{"formula": "6-atom Zn cluster on the β-Si3N4(10-10) surface with NH2 and NH groups at 4.5 and 4.5 per nm², respectively", "case": "lowest form found, unreacted with the surface", "xc": "HSE06+D3(BJ)//r²SCAN+rVV10", "remark": "the same calculation in r2SCAN+rVV10 missed its lab check; a lower structure may have been missed", "per-atom dissociation energy of the supported cluster into isolated adatoms [eV]": 0.17, "cluster binding energy per atom with respect to atoms in vacuum (> 0 if bound) [eV]": 0.57, "fragmentation energy into adsorbed clusters of 4 and 2 atoms [eV]": 0.22}
{"formula": "3-atom manganese nucleus on the clean InP(110) surface", "case": "lowest form found, unreacted with the surface", "xc": "PBEsol", "remark": "the same calculation in r2SCAN+rVV10 missed its lab check; an atom lies within the surface; the intact adatom is only metastable; rests on an intact structure that is metastable against reacting with the surface; the flat form isn't level", "per-atom dissociation energy of the supported cluster into isolated adatoms [eV]": 0.57}
{"formula": "1T-SnS2-monolayer-supported Pd2 cluster", "case": "lowest form found, unreacted with the surface", "xc": "HSE06+D3(BJ)//r²SCAN+rVV10", "remark": "the same calculation in r2SCAN+rVV10 missed its lab check; rests on an intact structure that is metastable against reacting with the surface; the flat form isn't level", "per-atom dissociation energy of the supported cluster into isolated adatoms [eV]": -0.37, "single-atom removal energy, referenced to an isolated adatom on the surface [eV]": -0.74, "cluster binding energy per atom with respect to atoms in vacuum (> 0 if bound) [eV]": 2.74}
{"formula": "supported Ru_2 cluster on a single layer of MoTe2", "case": "lowest form found, unreacted with the surface", "xc": "r²SCAN+rVV10", "remark": "this method missed its lab check; an atom lies within the surface; includes the cost of raising sunken adatoms to the surface; rests on an intact structure that is metastable against reacting with the surface; the flat form isn't level", "per-atom dissociation energy of the supported cluster into isolated adatoms [eV]": -1.21, "single-atom removal energy, referenced to an isolated adatom on the surface [eV]": -2.42}
{"formula": "Sn4 cluster adsorbed on Si(111) with 1 ML H (H to top Si atom ratio of 1:1)", "case": "lowest form found, unreacted with the surface", "xc": "r²SCAN+rVV10", "remark": "this method missed its lab check; the intact adatom is only metastable; rests on an intact structure that is metastable against reacting with the surface; the flat form isn't level", "per-atom dissociation energy of the supported cluster into isolated adatoms [eV]": 1.60, "single-atom removal energy, referenced to an isolated adatom on the surface [eV]": 2.61}
{"formula": "Re4/Al(111)", "case": "lowest form found, including any reaction with the surface", "xc": "PBEsol", "remark": "the same calculation in r2SCAN+rVV10 missed its lab check; includes a reaction with the surface", "per-atom dissociation energy of the supported cluster into isolated adatoms [eV]": 2.63, "energy per atom relative to the bulk metal [eV]": 1.07, "cluster binding energy per atom with respect to atoms in vacuum (> 0 if bound) [eV]": 7.72}
{"formula": "a 3-atom Ru cluster on bare rutile TiO2(110)", "case": "lowest form found, unreacted with the surface", "xc": "r²SCAN+rVV10", "remark": "this method missed its lab check; the intact adatom is only metastable; depends on the slab's thickness", "per-atom dissociation energy of the supported cluster into isolated adatoms [eV]": 1.27, "single-atom removal energy, referenced to an isolated adatom on the surface [eV]": 1.84}
{"formula": "a 4-atom Zn cluster on Ti(0001)", "case": "lowest form found, unreacted with the surface", "xc": "PBEsol", "remark": "the same calculation in r2SCAN+rVV10 missed its lab check; a larger cell may hold a lower, longer shape; the program warned about an electronic state; the slab's magnetism may be an artefact", "per-atom dissociation energy of the supported cluster into isolated adatoms [eV]": 0.08, "single-atom removal energy, referenced to an isolated adatom on the surface [eV]": 0.14, "energy per atom relative to the bulk metal [eV]": -0.37, "cluster binding energy per atom with respect to atoms in vacuum (> 0 if bound) [eV]": 1.95, "fragmentation energy into adsorbed clusters of 2 and 2 atoms [eV]": 0.19}
{"formula": "a 4-atom Mn cluster on bare θ-TaN(0001), ending in Ta", "case": "lowest form found, unreacted with the surface", "xc": "r²SCAN+rVV10", "remark": "this method missed its lab check; the program warned about an electronic state; the slab's magnetism may be an artefact", "per-atom dissociation energy of the supported cluster into isolated adatoms [eV]": 0.02, "single-atom removal energy, referenced to an isolated adatom on the surface [eV]": -0.04, "cluster binding energy per atom with respect to atoms in vacuum (> 0 if bound) [eV]": 3.63, "fragmentation energy into adsorbed clusters of 2 and 2 atoms [eV]": 1.28}
{"formula": "2-atom Ti cluster on TiN(111) capped by 1 ML NH occupying the N sites of the following layer", "case": "lowest form found, including any reaction with the surface", "xc": "RPBE", "remark": "the same calculation in r2SCAN+rVV10 missed its lab check; it reacts with the surface, and a lower structure may well be missing; an idealized termination", "per-atom dissociation energy of the supported cluster into isolated adatoms [eV]": -0.16, "energy per atom relative to the bulk metal [eV]": -0.74}
{"formula": "ZnO(10-10)-supported Rh_5 (clean surface, wurtzite phase)", "case": "lowest form found, unreacted with the surface", "xc": "rev-vdW-DF2", "remark": "the same calculation in r2SCAN+rVV10 missed its lab check; the intact adatom is only metastable; the flat form isn't level", "per-atom dissociation energy of the supported cluster into isolated adatoms [eV]": 1.59, "single-atom removal energy, referenced to an isolated adatom on the surface [eV]": 2.42}
{"formula": "a 4-atom Co cluster on hydroxylated monoclinic HfO2(-111), with 2.3 terminal OH and 2.3 bridging OH per nm²", "case": "lowest form found, unreacted with the surface", "xc": "PBEsol", "remark": "the same calculation in r2SCAN+rVV10 missed its lab check", "per-atom dissociation energy of the supported cluster into isolated adatoms [eV]": 0.76, "energy per atom relative to the bulk metal [eV]": 2.19, "cluster binding energy per atom with respect to atoms in vacuum (> 0 if bound) [eV]": 3.63, "fragmentation energy into adsorbed clusters of 2 and 2 atoms [eV]": 1.99}
{"formula": "Sn_n cluster (n = 5) on silylated α-cristobalite SiO2(101) (OSiMe3 coverage 2.4 nm⁻², OH coverage 2.4 nm⁻²)", "case": "lowest form found, unreacted with the surface", "xc": "r²SCAN+rVV10", "remark": "this method missed its lab check; an atom lies within the surface; may include a change of the surface itself; includes the cost of raising sunken adatoms to the surface", "per-atom dissociation energy of the supported cluster into isolated adatoms [eV]": 1.90, "single-atom removal energy, referenced to an isolated adatom on the surface [eV]": 2.61}
{"formula": "3-atom W cluster on Ru(0001) covered by a full monolayer of H in fcc hollow sites", "case": "lowest form found, including any reaction with the surface", "xc": "PBEsol", "remark": "the same calculation in r2SCAN+rVV10 missed its lab check; it reacts with the surface, and a lower structure may well be missing", "per-atom dissociation energy of the supported cluster into isolated adatoms [eV]": 1.48}
{"formula": "4-atom platinum nucleus on the clean RuO2(110) surface", "case": "lowest form found, unreacted with the surface", "xc": "PBEsol", "remark": "the same calculation in r2SCAN+rVV10 missed its lab check; the slab's magnetism may be an artefact", "per-atom dissociation energy of the supported cluster into isolated adatoms [eV]": 1.27, "single-atom removal energy, referenced to an isolated adatom on the surface [eV]": 2.07, "energy per atom relative to the bulk metal [eV]": 1.47, "fragmentation energy into adsorbed clusters of 2 and 2 atoms [eV]": 1.77}
{"formula": "2-atom iridium cluster supported on fluorinated α-Al2O3(0001) at a bridging fluorine coverage of 15.3 nm⁻²", "case": "lowest form found, unreacted with the surface", "xc": "HSE06+D3(BJ)//r²SCAN+rVV10", "remark": "the same calculation in r2SCAN+rVV10 missed its lab check", "per-atom dissociation energy of the supported cluster into isolated adatoms [eV]": 1.63, "single-atom removal energy, referenced to an isolated adatom on the surface [eV]": 3.26, "cluster binding energy per atom with respect to atoms in vacuum (> 0 if bound) [eV]": 1.98}
{"formula": "6-atom rhenium nucleus on the clean AlN(10-10) surface", "case": "lowest form found, unreacted with the surface", "xc": "PBEsol", "remark": "the same calculation in r2SCAN+rVV10 missed its lab check; a larger cell may hold a lower, longer shape; the flat form isn't level", "per-atom dissociation energy of the supported cluster into isolated adatoms [eV]": 2.91, "single-atom removal energy, referenced to an isolated adatom on the surface [eV]": 4.47, "energy per atom relative to the bulk metal [eV]": 2.47, "cluster binding energy per atom with respect to atoms in vacuum (> 0 if bound) [eV]": 6.32, "fragmentation energy into adsorbed clusters of 4 and 2 atoms [eV]": 4.30, "fragmentation energy into adsorbed clusters of 3 and 3 atoms [eV]": 5.15}
{"formula": "a 3-atom Bi cluster on a free monolayer of MoS2, with one top S in 16 missing", "case": "lowest form found, unreacted with the surface", "xc": "PBEsol", "remark": "the same calculation in r2SCAN+rVV10 missed its lab check; each separated part has a vacancy of its own", "per-atom dissociation energy of the supported cluster into isolated adatoms [eV]": -0.95, "single-atom removal energy, referenced to an isolated adatom on the surface [eV]": -0.87}
{"formula": "a 4-atom Fe cluster on Ir(111)", "case": "lowest form found, unreacted with the surface", "xc": "RPBE", "remark": "the same calculation in r2SCAN+rVV10 missed its lab check", "per-atom dissociation energy of the supported cluster into isolated adatoms [eV]": 0.11, "single-atom removal energy, referenced to an isolated adatom on the surface [eV]": 0.26, "energy per atom relative to the bulk metal [eV]": 0.37, "cluster binding energy per atom with respect to atoms in vacuum (> 0 if bound) [eV]": 3.90, "fragmentation energy into adsorbed clusters of 2 and 2 atoms [eV]": 0.43}
{"formula": "6-atom manganese nucleus on the clean TaC(100) surface", "case": "lowest form found, unreacted with the surface", "xc": "PBEsol", "remark": "the same calculation in r2SCAN+rVV10 missed its lab check", "per-atom dissociation energy of the supported cluster into isolated adatoms [eV]": 1.00, "single-atom removal energy, referenced to an isolated adatom on the surface [eV]": 1.12, "cluster binding energy per atom with respect to atoms in vacuum (> 0 if bound) [eV]": 3.60, "fragmentation energy into adsorbed clusters of 4 and 2 atoms [eV]": 0.86, "fragmentation energy into adsorbed clusters of 3 and 3 atoms [eV]": 1.99}
{"formula": "6-atom antimony nucleus on the clean MgO(100) surface", "case": "lowest form found, unreacted with the surface", "xc": "HSE06+D3(BJ)//r²SCAN+rVV10", "remark": "the same calculation in r2SCAN+rVV10 missed its lab check", "per-atom dissociation energy of the supported cluster into isolated adatoms [eV]": 1.69, "cluster binding energy per atom with respect to atoms in vacuum (> 0 if bound) [eV]": 2.58, "fragmentation energy into adsorbed clusters of 4 and 2 atoms [eV]": 1.14}
{"formula": "Au_6 cluster on W(110) with a 1/2 ML (2×1) O overlayer in threefold hollows", "case": "lowest form found, unreacted with the surface", "xc": "RPBE", "remark": "the same calculation in r2SCAN+rVV10 missed its lab check; a larger cell may hold a lower, longer shape", "per-atom dissociation energy of the supported cluster into isolated adatoms [eV]": -0.07, "single-atom removal energy, referenced to an isolated adatom on the surface [eV]": -0.25, "energy per atom relative to the bulk metal [eV]": 0.15, "cluster binding energy per atom with respect to atoms in vacuum (> 0 if bound) [eV]": 2.31, "fragmentation energy into adsorbed clusters of 4 and 2 atoms [eV]": -0.48, "fragmentation energy into adsorbed clusters of 3 and 3 atoms [eV]": -0.79}
{"formula": "Sn3/Ag(111)", "case": "lowest form found, unreacted with the surface", "xc": "r²SCAN+rVV10", "remark": "this method missed its lab check", "per-atom dissociation energy of the supported cluster into isolated adatoms [eV]": 0.57, "single-atom removal energy, referenced to an isolated adatom on the surface [eV]": 0.96, "cluster binding energy per atom with respect to atoms in vacuum (> 0 if bound) [eV]": 3.53}
{"formula": "a 2-atom W cluster on bare monoclinic WO3(001)", "case": "lowest form found, unreacted with the surface", "xc": "rev-vdW-DF2", "remark": "the same calculation in r2SCAN+rVV10 missed its lab check; may include a change of the surface itself; an atom lies within the surface; rests on an intact structure that is metastable against reacting with the surface", "per-atom dissociation energy of the supported cluster into isolated adatoms [eV]": -0.34, "single-atom removal energy, referenced to an isolated adatom on the surface [eV]": -0.68}